First-principles data

| formula | space group | theory | incompressibility [GPa] |
|---|---|---|---|
| LiNiN | Pmc21 | r2SCAN meta-GGA | 66 |
| CuCo3O4 | R-3m | r2SCAN+U | 151 |
| ScTi4Mn2 | I4/mmm | r2SCAN meta-GGA | 82 |
| LiCaGe3 | P-3m1 | DFT (PBEsol) | 50 |
| AgBI4 | Cmcm | r2SCAN meta-GGA | 17 |
| NaZnAs | P4/nmm | r2SCAN meta-GGA | 44 |
| Ag2SnTe3 | C2/m | r2SCAN+rVV10 | 60 |
| LuMnCoSi2 | P4/nmm | DFT (PBEsol) | 158 |
| MnFeN2 | I-42d | r2SCAN meta-GGA | 165 |
| Ti3VN5 | Cm | DFT (PBEsol) | 214 |
| ZnFeO2 | Cm | r2SCAN+U | 118 |
| GdBrCl | Pm | r2SCAN+rVV10 | 21 |
| V6CSb2Te2 | R-3m | DFT (PBEsol) | 125 |
| Fe6NiRh4Ga | P4/mmm | r2SCAN meta-GGA | 204 |
| YFeOs | Imma | r2SCAN meta-GGA | 154 |
| Ti3CrMn2C | Fd-3m | r2SCAN meta-GGA | 120 |